Computed values

Crystal  Space group  Method  Remark  Result  experiment
akimotoite (MgSiO3)  R-3  HSE  -  computed least direct gap 8.25 eV  MgSiO3 (enstatite, Pbca): band gap = 8.8 eV (300 K, normal-incidence specular reflectance)
GaMoO₃  #15  Boltzmann equation in r²SCAN+U  without scattering by spins  ratio of the best direction's lattice thermal conductivity to the worst's at 300 K by the Boltzmann equation in r2SCAN+U 1.48; lattice thermal conductivity in its worst direction at 300 K by the Boltzmann equation in r2SCAN+U 11.83 W/(m K); mean lattice thermal conductivity at 300 K by the Boltzmann equation in r2SCAN+U 14.49 W/(m K)  -
NaPt₂Se₃  #186  HSE  -  lattice thermal conductivity along a at 300 K by the Boltzmann equation in HSE06 3.41 W/(m K); lattice thermal conductivity along b at 300 K by the Boltzmann equation in HSE06 3.41 W/(m K); lattice thermal conductivity along c at 300 K by the Boltzmann equation in HSE06 0.32 W/(m K); free path beyond which half of the heat is carried at 300 K by the Boltzmann equation in HSE06 34.9 nm; mean lattice thermal conductivity with one isotope of each element at 300 K by the Boltzmann equation in HSE06 2.44 W/(m K); share of the heat-carrying phonons' scattering that is by four-phonon collisions at 300 K by the Boltzmann equation in HSE06 10.4 %  -
In₃MgSc₄  #51  r²SCAN+rVV10  -  formation energy -0.46 eV per atom  -